DFT results

Au2AgPd2Sn in P-4m2, no. 115, fixed Au2AgIn2Sn cell / r2SCAN / density of states within about 0.2 eV of the Fermi level 0.467 states/eV per atom / Drude plasma energy (mean over directions) 4.160 eV / Drude plasma energy (in the basal plane) 4.235 eV / Drude plasma energy (along c) 4.006 eV / resistivity times mean free path, ρλ (mean over directions) 17.15 10⁻¹⁶ Ω m² / resistivity times mean free path, ρλ (in the basal plane) 17.11 10⁻¹⁶ Ω m²
GaTe in R-3m, +0.75% uniaxial strain along [11-20] / rVV10 / density of states within about 0.2 eV of the Fermi level 0.040 states/eV per atom / energy relative to the unstrained cell 0.295 meV/atom / uniaxial stress, positive in tension 0.395 GPa